DFT results

At the a fit to the RPA's screening (on r2SCAN's bands) level, tetragonal CaB2S4 (I-4, no. 82) shows a range-separation parameter μ of 1.31 Å⁻¹.
According to r²SCAN, rhombohedral Ti3Ni2Be7 (R-3m, no. 166) has a volume per atom of 10.7 A^3/atom.